Cl2 adsorbed on amorphous SiO2 with 4.1 OH per nm², coverage 0.69 per nm², intact / r2SCAN+rVV10 (remark: one small patch, and a learned potential made the glass; the surface is metastable, as it has a lower form) / Bader charge on the adsorbate (net, positive for electron loss) 0.00 e / vacuum level shift upon adsorption 0.04 eV
reaction Cu(dmap)2* → Cu(dmap)* + dmap* on Al-terminated θ-CuAl2(001) precovered with 1.1 dmap per nm², 1.83 nm² cell, dmap: 1-dimethylamino-2-propoxide / RPBE//rev-vdW-DF2 (remark: the surface itself rearranges) / activation barrier relative to the adsorbed reactant 0.16 eV / apparent activation energy relative to the gas-phase reactant -1.56 eV
unsupported (100) thin film of brookite-phase TiO2 with 6 cation layers, indexed with a = 9.2 Å, b = 5.4 Å, c = 5.1 Å, coverage of 4 H2O per 28 Å² on each surface / r2SCAN+rVV10 (remark: not checked against measurements; some molecules are loosely bound and turn easily; sensitive to the arrangement of H; the k-mesh can miss a band edge) / electron affinity E_vac − E_C (bulk E_C, avg. of both faces) 3.91 eV
cleavage by aqueous OH⁻ of the Si–O bond in the PSG cluster model SiF3-OPO(OH)2, 3 additional explicit water molecules, 1 M etchant, associative mechanism / LC-ωPBE-D3(BJ)/SMD//B3LYP-D4 (remark: this method missed its lab check) / relative Gibbs energy of the pre-reactive complex (25 °C, separated reactants as zero) -86.9 kJ mol⁻¹ / ΔG at 25 °C from the separated reactants to the first transition state (Si–O bond formation with hydrogen transfer) -80.7 kJ mol⁻¹ / Gibbs free energy change for forming the intermediate adduct from the separated reactants at 25 °C -131.7 kJ mol⁻¹ / Gibbs free energy change ΔG on going from the separated reactants to the second TS (Si–O scission) at 25 °C -99.0 kJ mol⁻¹ / Gibbs energy ΔG of the post-reactive complex relative to the reactants at infinite separation (25 °C) -129.4 kJ mol⁻¹
HfO2 (Pca21), interstitial Cu / DD-RSH-CAM (remark: this charge state isn't settled) / nearest-neighbour Cu–O distance, charge state -3 2.00 Å
AlN(0001), with NH2 on three in four of the top Al atoms and NH3 on the rest, after replacing 1.0 NH2 per nm² by Cl, 1.00 nm² cell / RPBE//r2SCAN+rVV10 (remark: the polar slab has an unscreened field) / modification-induced vacuum level shift, measured against the potential deep inside the slab 0.51 eV
unsupported (001) nanosheet comprising 6 cationic layers of orthorhombic Pca21-Hf0.5Zr0.5O2, polar axis c, Hf and Zr in alternate planes, 1×2 cell, with 2 × (OH⁻ added on the positive face and H⁺ added on the negative face), doped with 2 Gd for Hf and 1 O vacancy per 53 Å² cell, dopants in the middle layers / LDA on r2SCAN+rVV10 geometries (remark: not checked against measurements; the doped film is only metastable; sensitive to the arrangement of H; its sign can depend on which middle layer the dopants took) / change in E_vac(positive polar face) − E_vac(negative polar face) due to doping 0.20 eV
gaseous O2CH⁺, singlet, rearranged, cation of: the neutral radical of the formato ligand / ωB97X-D3(BJ) / ω_1 (harmonic, 6 modes in ascending order) 552 cm⁻¹ / ω_2 (harmonic, 6 modes in ascending order) 609 cm⁻¹ / ω_3 (harmonic, 6 modes in ascending order) 1028 cm⁻¹ / ω_4 (harmonic, 6 modes in ascending order) 1282 cm⁻¹ / ω_5 (harmonic, 6 modes in ascending order) 2501 cm⁻¹ / ω_6 (harmonic, 6 modes in ascending order) 3560 cm⁻¹
W (Im-3m), O migration by the interstitial mechanism, path: the lowest for long-range travel / PBEsol (remark: this method missed its lab check) / diffusion barrier at -1.5% volume change under isotropic (hydrostatic) strain 0.178 eV / diffusion barrier at +1.5% volume change under isotropic (hydrostatic) strain 0.210 eV / lowest migration barrier over all orientations under -2% biaxial strain in the (110) plane 0.099 eV / minimum hopping barrier among orientations at ε = -1% under uniaxial stress σ ∥ [100] 0.141 eV / minimum hopping barrier among orientations at ε = +1% under uniaxial stress σ ∥ [100] 0.097 eV
underdense amorphous InGaZnO4 of density 5.24 g/cm³, O atom (neighbours Ga at 1.94 Å (which has 5 O), In at 2.16 Å (6 O), In at 2.20 Å (4 O), In at 2.21 Å (5 O); 3.19 Å from the defect) at an O vacancy holding one H (charge 0; as H on metal; the missing O was bonded to 1 In, 1 Ga and 1 Zn; nearest metals Ga at 1.9 Å, Zn at 2.3 Å, In at 2.3 Å, Zn at 2.7 Å and In at 3.2 Å) / r²SCAN (remark: not checked against measurements; a learned potential made the glass; it may ionize in a larger cell; this form is never the stable one in HSE06) / ¹⁷O a_iso -86.0 MHz / smallest-magnitude principal value of the ¹⁷O hyperfine tensor -77.0 MHz / ¹⁷O hyperfine coupling A_yy (intermediate-magnitude principal value) -77.0 MHz / oxygen-17 principal hyperfine parameter A of largest magnitude -104 MHz
an adlayer of SiH on Ru(0001), 1.02 nm² cell / r2SCAN+rVV10//rev-vdW-DF2 / average formation energy per adsorbate at a coverage of 14.7 nm⁻², relative to gas-phase SiH4 and H2 -1.33 eV / average formation energy per adsorbate at a coverage of 15.7 nm⁻², relative to gas-phase SiH4 and H2 -1.19 eV
aqueous conversion of [Zn(C2O4)2(H2O)]²⁻ (trigonal bipyramidal, singlet, ligand bound by 4 carboxyl O) to [Zn(C2O4)2]²⁻ (tetrahedral, singlet, ligand bound by 4 carboxyl O), balanced by liquid water; ligand, in any protonation state: oxalate / r2SCAN-D4/SMD//B3LYP-D4 with no outer waters (remark: not checked against measurements) / standard Gibbs free energy change at 25 °C 14.1 kJ mol⁻¹
first intermediate in the aqueous cleavage of the Si-O bond of Si(NH2)(OH)2-OSiH3 (a cluster model of silicon oxynitride) by H3PO4, 3 further explicit waters, etchant at 1 mol/L, associative path; at this point: adduct / B3LYP-D4/C-PCM / Si–O distance to the leaving group 1.662 Å
gas-phase reaction Zn(iPrCp)2 → Zn(iPrCp) + iPrCp / ωB97M-V//PBE0-D3(BJ) (remark: not checked against measurements) / bond strength as the dissociation enthalpy at T = 298 K 249.9 kJ mol⁻¹ / reaction Gibbs free energy at 298 K and 1 bar 185 kJ mol⁻¹ / reaction Gibbs free energy at 500 K and 1 bar 137 kJ mol⁻¹ / reaction Gibbs free energy at 700 K and 1 bar 90 kJ mol⁻¹
zinc-blende gallium monoarsenide, O_As, charge 0, spin 1/2, about C3v symmetry, nucleus: Ga with 3 As at 2.46 Å, with the most spin / HSE06 (remark: this charge is never the stable one; the isotropic part lacks core polarization) / ⁶⁹Ga A-tensor eigenvalue of least magnitude 1645 MHz / middle principal value of A(⁶⁹Ga) by magnitude 1645 MHz / ⁶⁹Ga A-tensor eigenvalue of largest magnitude 1871 MHz
2D heterojunction of monolayer PtSe2 and polar α-In2Se3-structured monolayer Ga2Se3, 1×1/1×1 stack, matching strain applied to the polar layer, its 6-fold side facing PtSe2 and its polarization P pointing away / HSE06 on r2SCAN+rVV10 geometries (remark: not checked against measurements) / energy of the valence band top at the Gamma point measured from the vacuum level above -6.109 eV / layer-projected weight of the valence band maximum (VBM) on layer 1 from the bottom 0.00 % / layer-projected weight of the valence band maximum (VBM) on layer 2 from the bottom 100 % / CBM energy at the M point referenced to the top-surface vacuum level -4.731 eV / CBM weight on layer 1 from the bottom 95 % / CBM weight on layer 2 from the bottom 5 %
a-In-Zn-O (cation ratio In:Zn = 1:1), Zn atom (bonded to 4 O; 2.52 Å from the defect) at interstitial H (charge +1; as a hydroxyl; nearest metals Zn at 2.5 Å, Zn at 2.5 Å, In at 2.8 Å, In at 2.9 Å and In at 3.1 Å) / r²SCAN (remark: not checked against measurements; a learned potential made the glass; without the cell's charged background, about 0.2 eV higher per unit of positive charge; with the core hole its sign may differ) / Zn 1s binding energy shift in the initial-state approximation, relative to the Zn mean in the pristine film 0.38 eV / Zn 1s BE shift (initial state only, same atom, defective minus pristine) 0.14 eV
removal of one iodine atom from an isolated ZnFI molecule to leave ZnF / PBE0-D3(BJ)//ωB97X-D3(BJ) (remark: not checked against measurements) / bond cleavage energy at 0 K 3.23 eV
aqueous cleavage of the Si-O bond of SiF2-O in the ring SiF2O(SiH2O)2 (a cluster model of strained SiO2) by water, neat H₂O, associative path, 3 added explicit H₂O / PBE0-D3(BJ)/SMD//B3LYP-D4 (remark: this method missed its lab check; the change with temperature is unreliable) / log10 of the Eyring rate constant per bond (s⁻¹) in pure water at 80 °C 5.7 / log10 of the Eyring rate constant per bond (s⁻¹) in pure water at 160 °C 5.6
beta-Ga2O3 (C2/m), interstitial N, net spin 1 μB at charge 0 and 0 μB at charge -1, in a metastable form at charge -1 / r²SCAN (remark: a lower electronic state was found; the host also self-traps holes; such barriers missed their lab check, and real ones can be far lower) / classical hole trapping barrier from configuration-coordinate potential energy curves, defect charge -1 before capture 0.73 eV / activation barrier for capture of a hole at charge -1, Marcus model 0.56 eV
gas-phase ion-pair formation e⁻ + ZnH(NMe2) → Zn(NMe2)⁺ + H⁻ + e⁻ / B2GP-PLYP-D3(BJ)//ωB97X-D3(BJ) (remark: not checked against measurements) / thermodynamic energy threshold E_thr at 0 K 10.14 eV
CH2NH* dissociation into CH2* and NH* on Pt(111) / harmonic transition-state theory on optB88-vdW//rev-vdW-DF2 (remark: the same calculation in rev-vdW-DF2 missed its lab check on barriers) / log10 of the forward rate coefficient in s⁻¹ at 200 °C -4.4 / log10 of the forward rate coefficient in s⁻¹ at 300 °C -1.2 / log10 of the forward rate coefficient in s⁻¹ at 400 °C 1.1 / log10 of the backward rate constant in site⁻¹ s⁻¹ at 300 °C and unit coverages -1.1 / log10 of the probability of reaction per surface impingement from the gas at 300 °C -7.2
interstitial H near Si3N4-covered polar faces of Al0.25Ga0.75N, 1.4 Å into the amorphous Si3N4 from interface 1, the metal face, (0001), of Al0.25Ga0.75N against Si3N4, bonded to 1 N at charge +1, bonded to 1 Si at charge -1 / HISS (remark: one site in one model; a metastable level in HSE06; the H stays a proton, with its electrons on the stack's own atoms; the same calculation in HSE06 missed its lab check) / (+1/0) charge transition level above the VBM of Al0.25Ga0.75N 4.46 eV
wurtzite Ga0.75Sc0.25N with Lu on 16.7% of the cation sites, stress-free, one quasi-random Ga28Sc12Lu8N48 cell / r²SCAN (remark: the same calculation in r2SCAN+rVV10 missed its lab check) / ε_∞,⊥ 5.83 / ε∞ (E ∥ c) 6.00